Computed values

[transition-state theory on rev-vdW-DF2//r2SCAN+rVV10] amorphous HfO2 with 6.7 OH/nm², Ge2H6 adsorbed, 1.19 nm² supercell, gas pressure 10 Pa (remark: not checked against measurements; one patch of a glass that a learned potential made): log10 of the equilibrium fractional coverage by the intact molecule, ignoring reactions (250 °C) = -7.4